DFT results

formula & space group & method & result & experimental value \\
\hline
BeCd$_{8}$Mg$_{7}$Se$_{8}$Te$_{8}$ & #1 & HSEsol & calculated band gap with spin-orbit coupling 1.41 eV; density 4.85 g/cm³; energy above competing phases 93 meV/atom & - \\
Ca$_{7}$Ge$_{16}$O$_{40}$Zn & #8 & r2SCANh & calculated band gap with spin-orbit coupling 4.56 eV; density 5.23 g/cm³; energy above competing phases 13 meV/atom & - \\
Al$_{48}$Ge$_{11}$O$_{96}$Zr & #12 & HSE & calculated band gap with spin-orbit coupling 5.76 eV & - \\
Al$_{7}$As$_{8}$BiGa$_{8}$P$_{8}$ & #1 & HSEsol & calculated band gap with spin-orbit coupling 0.68 eV; density 4.29 g/cm³; energy above competing phases 93 meV/atom & - \\
Ag$_{16}$B$_{8}$In$_{7}$S$_{32}$Sb & #82 & HSE & calculated band gap with spin-orbit coupling 1.51 eV; density 4.77 g/cm³; energy above competing phases 50 meV/atom & - \\
Ca$_{16}$Ge$_{15}$N$_{32}$Ti & #82 & r2SCANh & calculated band gap with spin-orbit coupling 4.18 eV; density 4.40 g/cm³; energy above competing phases 18 meV/atom & - \\
LaSc7Al24N32 & Cmm2 & r2SCANh & calculated band gap with spin-orbit coupling 3.61 eV; density 3.48 g/cm³; energy above competing phases 239 meV/atom & - \\
ordered GdGa$_{0.875}$Al$_{0.125}$O$_{3}$ & #2 & HSE & calculated band gap with spin-orbit coupling 5.86 eV & - \\
Cd$_{7}$Mg$_{16}$Se$_{16}$SnTe$_{8}$ & #6 & HSEsol & calculated band gap with spin-orbit coupling 1.60 eV; density 4.30 g/cm³; energy above competing phases 78 meV/atom & - \\
BiLu$_{31}$O$_{64}$ & #8 & HSE & calculated band gap with spin-orbit coupling 4.46 eV & - \\
Hg$_{7}$MgSe$_{32}$Zn$_{24}$ & #8 & HSEsol & calculated band gap with spin-orbit coupling 1.60 eV; density 6.07 g/cm³; energy above competing phases 9 meV/atom & - \\
O$_{48}$SbSr$_{16}$Ta$_{7}$Y$_{8}$ & #87 & HSE & calculated band gap with spin-orbit coupling 5.43 eV & - \\
Al$_{31}$Ba$_{16}$O$_{64}$Tl & #1 & HSE & calculated band gap with spin-orbit coupling 4.68 eV & - \\
Al$_{53}$N$_{54}$Sb & #146 & HSE & calculated band gap with spin-orbit coupling 3.12 eV & - \\
ordered Ag$_{2}$CdGe$_{0.125}$Si$_{0.875}$S$_{4}$ & #8 & r2SCANh & calculated band gap with spin-orbit coupling 2.12 eV; density 4.56 g/cm³; energy above competing phases 1 meV/atom & - \\
O$_{48}$Pt$_{7}$Sr$_{8}$Te$_{8}$Ti & #149 & r2SCANh & calculated band gap with spin-orbit coupling 3.48 eV; density 6.40 g/cm³; energy above competing phases -2 meV/atom & - \\
ordered Cu$_{2}$Hg$_{0.125}$Zn$_{0.875}$SiS$_{4}$ & #8 & r2SCANh & calculated band gap with spin-orbit coupling 2.29 eV; density 4.19 g/cm³; energy above competing phases 4 meV/atom & - \\
GeNb$_{8}$O$_{48}$Sb$_{8}$Ti$_{7}$ & #1 & r2SCANh & calculated band gap with spin-orbit coupling 3.31 eV; density 5.50 g/cm³; energy above competing phases 13 meV/atom & - \\
O$_{48}$Pb$_{7}$SnTi$_{16}$ & #12 & B3LYP & calculated band gap with spin-orbit coupling 2.56 eV; density 5.86 g/cm³; energy above competing phases 56 meV/atom & - \\
ordered In$_{0.875}$Al$_{0.125}$Sb & #216 & HSE06+D3 & calculated band gap with spin-orbit coupling 0.59 eV; density 5.74 g/cm³; energy above competing phases 8 meV/atom & - \\
BrCu$_{8}$F$_{31}$Sr$_{8}$ & #8 & r2SCANh & calculated band gap with spin-orbit coupling 3.22 eV; density 4.52 g/cm³; energy above competing phases 25 meV/atom & - \\
ordered Mn$_{3}$Ge$_{0.125}$Si$_{0.875}$O$_{4}$F$_{2}$ & #8 & r2SCAN+U & calculated band gap with spin-orbit coupling 2.88 eV & - \\
K$_{16}$PoS$_{16}$Se$_{7}$Si$_{8}$ & #8 & HSE & calculated band gap with spin-orbit coupling 2.72 eV & - \\
Mo$_{5}$O$_{72}$TeY$_{36}$ & #2 & HSE & calculated band gap with spin-orbit coupling 3.64 eV & - \\
Ge$_{12}$MgNi$_{7}$O$_{32}$ & #8 & r2SCAN+U & calculated band gap with spin-orbit coupling 3.09 eV & - \\
Ag16Cu8P7NS32 & I-4 & r2SCANh & calculated band gap with spin-orbit coupling 1.48 eV; density 4.60 g/cm³; energy above competing phases 64 meV/atom & - \\
HfLu$_{11}$O$_{28}$Sb$_{3}$Si & #12 & HSEsol & calculated band gap with spin-orbit coupling 4.80 eV; density 9.31 g/cm³; energy above competing phases 41 meV/atom & - \\
Al$_{4}$Ga$_{11}$P$_{16}$Sc & #121 & r2SCANh & calculated band gap with spin-orbit coupling 2.22 eV; density 3.56 g/cm³; energy above competing phases 56 meV/atom & - \\
ordered AlAs$_{0.875}$P$_{0.125}$ & #216 & HSE & calculated band gap with spin-orbit coupling 1.93 eV; density 3.54 g/cm³; energy above competing phases 4 meV/atom & - \\
LaNb$_{3}$O$_{9}$ & #12 & HSE & calculated band gap with spin-orbit coupling 3.32 eV; density 5.14 g/cm³; energy above competing phases 18 meV/atom & LaNb3O9 (perovskite): band gap 3.22 eV \\
Au31InS16 & R-3m & B3LYP & calculated band gap with spin-orbit coupling 2.46 eV; density 8.68 g/cm³; energy above competing phases 15 meV/atom & - \\
Sn2Sb2Te5 & P-3m1 & HSE & calculated band gap with spin-orbit coupling 0.34 eV & - \\